Simulation summary

Q: What does DFT-LDA give for polar orthorhombic (Pca21) Hf0.5Zr0.5O2 ((111) layer under equibiaxial strain of -2%, one Hf16Zr16O64 special quasi-random cell, domain-wall-free polarization reversal through the tetragonal phase) (remark: the same calculation in r2SCAN+rVV10 missed its lab check; real films switch at far lower fields)?
A: The intrinsic coercive field for forward switching, from the steepest slope of the energy path is 12.1 MV/cm and the intrinsic coercive field from the maximum slope of the switching path, backward is 12.9 MV/cm.

Task: estimate the r2SCAN+rVV10 result for Si-doped polar orthorhombic Hf0.5Zr0.5O2 (Pca2₁) with Si on 6.25% of cation sites (at zero stress, one Hf15Zr15Si2O64 SQS realization, spatially uniform switching, roles of polar and spacer layers exchanged) (remark: this method missed its lab check; another path to the same state is lower; real films switch at far lower fields).
Answer: intrinsic coercive field for forward switching, from the steepest slope of the energy path 9.1 MV/cm and intrinsic coercive field from the maximum slope of the switching path, backward 10.7 MV/cm

Task: estimate the DFT (PBEsol) result for wurtzite GaN containing 16.7 at.% lutetium relative to total cations (fully relaxed, one Ga40Lu8N48 SQS, uniform switching through the layered hexagonal (P6_3/mmc) structure) (remark: the same calculation in r2SCAN+rVV10 missed its lab check; real films switch at far lower fields).
Answer: intrinsic coercive field for forward switching, from the steepest slope of the energy path 29.3 MV/cm and intrinsic coercive field from the maximum slope of the switching path, backward 29.3 MV/cm

Task: estimate the DFT (r2SCAN) result for wurtzite AlN alloyed with Ca and Zr at 25% and 25% of the cation sites, respectively (fully relaxed, one Al24Ca12Zr12N48 SQS, uniform switching through the layered hexagonal (P6_3/mmc) structure) (remark: the same calculation in r2SCAN+rVV10 missed its lab check; real films switch at far lower fields).
Answer: intrinsic coercive field for forward switching, from the steepest slope of the energy path 14.0 MV/cm and intrinsic coercive field from the maximum slope of the switching path, backward 13.5 MV/cm

Q: What does DFT-LDA give for ZrO2:(Y,Ta) in the polar Pca2₁ phase, on 6.25% and 6.25% of cation sites respectively (uniform cation-plane-crossing switching path through Pbcm (oxygen crosses), (001) film, ε_biax = +2%, one quasirandom Zr28Y2Ta2O64 cell) (remark: the same calculation in r2SCAN+rVV10 missed its lab check; real films switch at far lower fields)?
A: The intrinsic coercive field for forward switching, from the steepest slope of the energy path is 13.6 MV/cm and the intrinsic coercive field from the maximum slope of the switching path, backward is 13.8 MV/cm.

Q: What does DFT (PBEsol) give for polar orthorhombic (Pca21) ZrO2 with Ge on 6.25% of the cation sites ((001) film at -1% biaxial strain, one quasi-random Zr30Ge2O64 cell, uniform polarization reversal with the polar and spacer layers swapping roles) (remark: the same calculation in r2SCAN+rVV10 missed its lab check; real films switch at far lower fields)?
A: The intrinsic coercive field for forward switching, from the steepest slope of the energy path is 6.0 MV/cm and the intrinsic coercive field from the maximum slope of the switching path, backward is 6.5 MV/cm.

Task: estimate the r2SCAN+rVV10 result for polar orthorhombic (Pca21) Hf0.5Zr0.5O2 with Ce on 6.25% of the cation sites ((111) film at 0% biaxial strain, one quasi-random Hf15Zr15Ce2O64 cell, uniform polarization reversal through the tetragonal structure) (remark: this method missed its lab check; real films switch at far lower fields).
Answer: intrinsic coercive field for forward switching, from the steepest slope of the energy path 12.2 MV/cm and intrinsic coercive field from the maximum slope of the switching path, backward 12.3 MV/cm

Q: What does DFT-LDA give for polar Pca2₁ ZrO2 containing Sc on 6.25% of cation sites together with compensating O-site vacancies on 1.56% of O sites (cell relaxed to zero stress, single Zr30Sc2O63 SQS, all units switched together via the tetragonal structure) (remark: the same calculation in r2SCAN+rVV10 missed its lab check; real films switch at far lower fields)?
A: The intrinsic coercive field for forward switching, from the steepest slope of the energy path is 8.2 MV/cm and the intrinsic coercive field from the maximum slope of the switching path, backward is 8.1 MV/cm.

Task: estimate the DFT-LDA result for polar Pca2₁ Hf0.5Zr0.5O2 containing Mn on 6.25% of cation sites together with compensating O-site vacancies on 3.12% of O sites (cell relaxed to zero stress, single Hf15Zr15Mn2O62 SQS, all units switched together via the tetragonal structure) (remark: the same calculation in r2SCAN+rVV10 missed its lab check; real films switch at far lower fields).
Answer: intrinsic coercive field for forward switching, from the steepest slope of the energy path 9.2 MV/cm and intrinsic coercive field from the maximum slope of the switching path, backward 6.3 MV/cm

Q: What does DFT (PBEsol) give for Ce-doped polar orthorhombic HfO2 (Pca2₁) with Ce on 6.25% of cation sites ((111) layer under equibiaxial strain of -2%, one Hf30Ce2O64 special quasi-random cell, domain-wall-free polarization reversal through the tetragonal phase) (remark: the same calculation in r2SCAN+rVV10 missed its lab check; the tetragonal structure is distorted; real films switch at far lower fields)?
A: The intrinsic coercive field for forward switching, from the steepest slope of the energy path is 23.7 MV/cm and the intrinsic coercive field from the maximum slope of the switching path, backward is 14.8 MV/cm.

Task: estimate the DFT-LDA result for wurtzite AlN containing 50 at.% yttrium relative to total cations (fully relaxed, one Al24Y24N48 SQS, uniform switching through the layered hexagonal (P6_3/mmc) structure) (remark: the same calculation in r2SCAN+rVV10 missed its lab check; real films switch at far lower fields).
Answer: intrinsic coercive field for forward switching, from the steepest slope of the energy path 12.6 MV/cm and intrinsic coercive field from the maximum slope of the switching path, backward 12.9 MV/cm

Q: What does DFT (PBEsol) give for Ti-doped polar orthorhombic HfO2 (Pca2₁) with Ti on 6.25% of cation sites (uniform cation-plane-crossing switching path through Pbcm (oxygen crosses), (001) film, ε_biax = -2%, one quasirandom Hf30Ti2O64 cell) (remark: the same calculation in r2SCAN+rVV10 missed its lab check; real films switch at far lower fields)?
A: The intrinsic coercive field for forward switching, from the steepest slope of the energy path is 19.7 MV/cm and the intrinsic coercive field from the maximum slope of the switching path, backward is 19.4 MV/cm.

Task: estimate the DFT (r2SCAN) result for wurtzite AlN containing 8.33 at.% boron relative to total cations ((0001) layer under equibiaxial strain of -1%, one Al44B4N48 special quasi-random cell, domain-wall-free polarity inversion through the h-BN-like layered structure) (remark: the same calculation in r2SCAN+rVV10 missed its lab check; real films switch at far lower fields).
Answer: intrinsic coercive field for forward switching, from the steepest slope of the energy path 40.9 MV/cm and intrinsic coercive field from the maximum slope of the switching path, backward 41.1 MV/cm

Q: What does DFT (PBEsol) give for polar orthorhombic (Pca2_1) HfO2, Sn on 6.25% of cation sites, uncompensated O vacancies on 1.56% of O sites (zero stress, single Hf30Sn2O63 SQS, homogeneous polarization switching via Pbcm, O ions crossing the cation planes) (remark: the same calculation in r2SCAN+rVV10 missed its lab check; real films switch at far lower fields)?
A: The intrinsic coercive field for forward switching, from the steepest slope of the energy path is 16.0 MV/cm and the intrinsic coercive field from the maximum slope of the switching path, backward is 17.2 MV/cm.

Task: estimate the DFT (PBEsol) result for polar orthorhombic HfO2 doped with 6.25% Y (cation-site basis) with both compensating (1.56%) and uncompensated (3.12%) vacancies on the O sites (zero stress, single Hf30Y2O61 SQS, homogeneous polarization switching via Pbcm, O ions crossing the cation planes) (remark: the same calculation in r2SCAN+rVV10 missed its lab check; an electronic state is unsure; real films switch at far lower fields).
Answer: intrinsic coercive field for forward switching, from the steepest slope of the energy path 18.7 MV/cm and intrinsic coercive field from the maximum slope of the switching path, backward 17.4 MV/cm

Task: estimate the DFT (PBEsol) result for polar Pca2₁ Hf0.5Zr0.5O2 containing Ga on 6.25% of cation sites together with compensating O-site vacancies on 1.56% of O sites ((001) film, -2% biaxial strain, Hf15Zr15Ga2O63 SQS cell, homogeneous polarization switching with polar and spacer layers interchanged) (remark: the same calculation in r2SCAN+rVV10 missed its lab check; real films switch at far lower fields).
Answer: intrinsic coercive field for forward switching, from the steepest slope of the energy path 8.7 MV/cm and intrinsic coercive field from the maximum slope of the switching path, backward 6.6 MV/cm

Q: What does DFT (r2SCAN) give for Ti-doped polar orthorhombic Hf0.5Zr0.5O2 (Pca2₁) with Ti on 6.25% of cation sites ((001) layer under equibiaxial strain of 0%, one Hf15Zr15Ti2O64 special quasi-random cell, domain-wall-free polarization reversal through the tetragonal phase) (remark: the same calculation in r2SCAN+rVV10 missed its lab check; real films switch at far lower fields)?
A: The intrinsic coercive field for forward switching, from the steepest slope of the energy path is 10.1 MV/cm and the intrinsic coercive field from the maximum slope of the switching path, backward is 14.3 MV/cm.

Q: What does r2SCAN+rVV10 give for polar orthorhombic (Pca21) ZrO2 with Ti on 6.25% of the cation sites ((001) film at 0% biaxial strain, one quasi-random Zr30Ti2O64 cell, uniform polarization reversal through the tetragonal structure) (remark: this method missed its lab check; real films switch at far lower fields)?
A: The intrinsic coercive field for forward switching, from the steepest slope of the energy path is 7.7 MV/cm and the intrinsic coercive field from the maximum slope of the switching path, backward is 10.7 MV/cm.

Task: estimate the DFT (r2SCAN) result for HfO2:(Lu,Nb) in the polar Pca2₁ phase, on 12.5% and 12.5% of cation sites respectively (zero stress, single Hf24Lu4Nb4O64 SQS, homogeneous polarization switching via Pbcm, O ions crossing the cation planes) (remark: the same calculation in r2SCAN+rVV10 missed its lab check; real films switch at far lower fields).
Answer: intrinsic coercive field for forward switching, from the steepest slope of the energy path 17.7 MV/cm and intrinsic coercive field from the maximum slope of the switching path, backward 18.0 MV/cm

Q: What does r2SCAN+rVV10 give for HfO2:(Gd,Nb) in the polar Pca2₁ phase, on 3.12% and 3.12% of cation sites respectively (at zero stress, one Hf30GdNbO64 SQS realization, spatially uniform switching, roles of polar and spacer layers exchanged) (remark: this method missed its lab check; another path to the same state is lower; real films switch at far lower fields)?
A: The intrinsic coercive field for forward switching, from the steepest slope of the energy path is 15.5 MV/cm and the intrinsic coercive field from the maximum slope of the switching path, backward is 16.0 MV/cm.

Q: What does r2SCAN+rVV10 give for polar orthorhombic (Pca21) Hf0.5Zr0.5O2 with Sn on 12.5% of the cation sites (stress-free, one quasi-random Hf14Zr14Sn4O64 cell, uniform polarization reversal through the tetragonal structure) (remark: this method missed its lab check; the tetragonal structure is no minimum here, so the path may pass by others; real films switch at far lower fields)?
A: The intrinsic coercive field for forward switching, from the steepest slope of the energy path is 12.4 MV/cm and the intrinsic coercive field from the maximum slope of the switching path, backward is 11.9 MV/cm.

Q: What does DFT (PBEsol) give for wurtzite GaN containing 33.3 at.% yttrium relative to total cations ((0001) layer under equibiaxial strain of -2%, one Ga32Y16N48 special quasi-random cell, domain-wall-free polarity inversion through the h-BN-like layered structure) (remark: the same calculation in r2SCAN+rVV10 missed its lab check; real films switch at far lower fields)?
A: The intrinsic coercive field for forward switching, from the steepest slope of the energy path is 31.4 MV/cm and the intrinsic coercive field from the maximum slope of the switching path, backward is 34.8 MV/cm.

Task: estimate the DFT (r2SCAN) result for wurtzite Al0.75Sc0.25N containing 8.33 at.% yttrium relative to total cations ((0001) layer under equibiaxial strain of +2%, one Al32Sc12Y4N48 special quasi-random cell, domain-wall-free polarity inversion through the h-BN-like layered structure) (remark: the same calculation in r2SCAN+rVV10 missed its lab check; real films switch at far lower fields).
Answer: intrinsic coercive field for forward switching, from the steepest slope of the energy path 18.5 MV/cm and intrinsic coercive field from the maximum slope of the switching path, backward 17.0 MV/cm

Q: What does r2SCAN+rVV10 give for polar orthorhombic (Pca21) Hf0.25Zr0.75O2 with Ce on 6.25% of the cation sites (stress-free, one quasi-random Zr23Hf7Ce2O64 cell, uniform polarization reversal with oxygen crossing the cation planes, through Pbcm) (remark: this method missed its lab check; real films switch at far lower fields)?
A: The intrinsic coercive field for forward switching, from the steepest slope of the energy path is 14.1 MV/cm and the intrinsic coercive field from the maximum slope of the switching path, backward is 14.0 MV/cm.

Task: estimate the DFT (PBEsol) result for polar Pca2₁ Hf0.5Zr0.5O2 containing Mg on 3.12% of cation sites together with compensating O-site vacancies on 1.56% of O sites ((111) layer under equibiaxial strain of +2%, one Zr16Hf15MgO63 special quasi-random cell, domain-wall-free polarization reversal through the tetragonal phase) (remark: the same calculation in r2SCAN+rVV10 missed its lab check; real films switch at far lower fields).
Answer: intrinsic coercive field for forward switching, from the steepest slope of the energy path 9.1 MV/cm and intrinsic coercive field from the maximum slope of the switching path, backward 5.5 MV/cm

Q: What does DFT-LDA give for polar orthorhombic Hf0.5Zr0.5O2 (space group Pca2_1) with 3.12% of the cations replaced by Ta and 1.56% of the anions replaced by N (zero stress, single Zr16Hf15TaO63N SQS, homogeneous polarization switching via Pbcm, O ions crossing the cation planes) (remark: the same calculation in r2SCAN+rVV10 missed its lab check; real films switch at far lower fields)?
A: The intrinsic coercive field for forward switching, from the steepest slope of the energy path is 18.9 MV/cm and the intrinsic coercive field from the maximum slope of the switching path, backward is 18.3 MV/cm.

Task: estimate the r2SCAN+rVV10 result for wurtzite Al0.83Sc0.17N containing 4.17 at.% yttrium relative to total cations (fully relaxed, one Al38Sc8Y2N48 SQS, uniform switching through the layered hexagonal (P6_3/mmc) structure) (remark: this method missed its lab check; real films switch at far lower fields).
Answer: intrinsic coercive field for forward switching, from the steepest slope of the energy path 21.4 MV/cm and intrinsic coercive field from the maximum slope of the switching path, backward 21.4 MV/cm

Q: What does DFT-LDA give for polar Pca2₁ HfO2 containing Al on 18.8% of cation sites together with compensating O-site vacancies on 4.69% of O sites (zero stress, single Hf26Al6O61 SQS, homogeneous polarization switching via Pbcm, O ions crossing the cation planes) (remark: the same calculation in r2SCAN+rVV10 missed its lab check; the polar phase is strongly distorted; real films switch at far lower fields)?
A: The intrinsic coercive field for forward switching, from the steepest slope of the energy path is 19.1 MV/cm and the intrinsic coercive field from the maximum slope of the switching path, backward is 21.0 MV/cm.

Q: What does DFT (r2SCAN) give for wz-Al0.67Sc0.33N containing compensating V_cation (2.08% of cation sites) and V_N (2.08% of N sites) (fully relaxed, one Al31Sc16N47 SQS, uniform switching through the layered hexagonal (P6_3/mmc) structure) (remark: the same calculation in r2SCAN+rVV10 missed its lab check; real films switch at far lower fields)?
A: The intrinsic coercive field for forward switching, from the steepest slope of the energy path is 11.5 MV/cm and the intrinsic coercive field from the maximum slope of the switching path, backward is 11.9 MV/cm.

Q: What does r2SCAN+rVV10 give for wurtzite GaN with Sc on 8.33% of the cation sites ((0001) film at +1% biaxial strain, one quasi-random Ga44Sc4N48 cell, uniform polarization reversal through the layered hexagonal structure) (remark: this method missed its lab check; real films switch at far lower fields)?
A: The intrinsic coercive field for forward switching, from the steepest slope of the energy path is 36.9 MV/cm and the intrinsic coercive field from the maximum slope of the switching path, backward is 37.0 MV/cm.

Task: estimate the r2SCAN+rVV10 result for polar orthorhombic (space group No. 29, Pca2_1) ZrO2 containing Mo on 12.5% of cation sites and compensating cation-site vacancies on 6.25% of cation sites (zero stress, single Zr26Mo4O64 SQS, homogeneous polarization switching via Pbcm, O ions crossing the cation planes) (remark: this method missed its lab check; real films switch at far lower fields).
Answer: intrinsic coercive field for forward switching, from the steepest slope of the energy path 25.5 MV/cm and intrinsic coercive field from the maximum slope of the switching path, backward 21.4 MV/cm

Task: estimate the DFT (r2SCAN) result for polar orthorhombic (Pca21) HfO2 with La on 3.12% of the cation sites, Sc on 3.12% of the cation sites and compensating vacancies on 1.56% of the O sites (stress-free, one quasi-random Hf30LaScO63 cell, uniform polarization reversal with the polar and spacer layers swapping roles) (remark: the same calculation in r2SCAN+rVV10 missed its lab check; another path to the same state is lower; real films switch at far lower fields).
Answer: intrinsic coercive field for forward switching, from the steepest slope of the energy path 14.0 MV/cm and intrinsic coercive field from the maximum slope of the switching path, backward 12.3 MV/cm